Simulation summary

Task: estimate the band alignment in G0W0 (on r2SCAN's bands) result for the (110) surface of Ac3AlS6 [Cmc21] (remark: about 0.5 eV less on a face of like energy).
Answer: G0W0 ionization potential of the most stable surface 6.52 eV and electron affinity from one-shot GW 2.62 eV

Task: estimate the band alignment in G0W0 (on r2SCAN's bands) result for the (010) facet of KH2PO4 (potassium dihydrogen phosphate) [P-1].
Answer: G0W0 ionization potential of the most stable surface 9.36 eV and G0W0 electron affinity of the most stable surface 0.26 eV